Calculated properties

Task: estimate the r2SCAN result for silicon substituting for cobalt at the Σ3 (112)[1-10] symmetric tilt grain boundary in fluorite CoSi2 (antisite on the Co sublattice, 1.1 Å from the boundary plane, areal density 1/1.04 nm⁻²) (remark: not checked against measurements).
Answer: segregation energy from substitutional solution in the CoSi2 bulk (negative when the solute is bound) -0.46 eV